Crystal	Space group	Functional	Polycrystalline transverse sound velocity [km s⁻¹]	θD^el [K]
Sn2Si2SSe7	No. 1	PET-MAD-S 1.6 (machine-learned potential)	1.756	189.6
Cd3Zn2S3TeSe	P1	PET-OMAD-S (machine-learned potential)	1.997	229.6
Mg5Al3	Amm2	MEAM (force field)	3.171	384.6
Ga2AlAsN2	No. 6	PET-OMat-S (machine-learned potential)	3.149	417.2
YMn6Sn5Ge	No. 187	MACE-MPA-0 (machine-learned potential)	2.775	347.9